Simulation summary

Calculations on Hf₂V₃Si₄ in P2₁/c with r²SCAN yield a C11 of 329 GPa, a C12 of 126 GPa, a C13 of 88.5 GPa, a C22 of 333 GPa, a C23 of 85.2 GPa and a C33 of 385 GPa.
Calculations on Bi₆MgNb₃O₁₈ in P1 with r²SCAN yield a C45 of 0.0 GPa, a C46 of 0.0 GPa and a C56 of -3.2 GPa.